Simulation summary

crystal & symmetry & case & method & remark & ¹³C hyperfine A-tensor eigenvalue closest to zero [MHz] & principal ¹³C hyperfine coupling constant of intermediate magnitude [MHz] & ¹³C hyperfine tensor eigenvalue with the largest absolute value [MHz] & core contribution to A_iso(¹³C) [MHz] \\
\hline
4H-SiC & - & Si-site Pd (Pd_Si), 4H polytype, charge -2, spin 1, on the hexagonal site of Si, about C3v symmetry, nucleus: C with 4 Si at 1.87 to 1.91 Å, 4.8 Å from the atom with the most spin, mean of 3 alike & DFT-HSE06 & the ground state is unsure & 1.88 & 1.97 & 3.52 & -0.38 \\
cubic C & Fd-3m & H-Be pair (H_i–Be_C), charge 0, spin 1/2, about Cs symmetry, nucleus: C with 4 C at 1.53 to 1.56 Å, 2.41 Å from the atom with the most spin & DFT-HSE06 & probably depends on the cell's size & 10.0 & 10.2 & 25.9 & -5.51 \\